Computed values

We ran r2SCAN on r2SCAN+rVV10 geometries on a surface Mg atom (bonded to 5 O, and to F of the adsorbate; 0.1 Å above the adsorbate-free surface's top heavy atom; one of 4 alike) beside intact adsorbed WF6 on pristine MgO (100) facet (adsorbed at a surface density of 0.71 × 10¹⁴ per cm²) (remark: a bond of the surface opens) and found that its Mg Bader charge (ground state) is 1.68 e and its net Bader charge of the core-ionized magnesium atom, core-hole charge included is 2.30 e.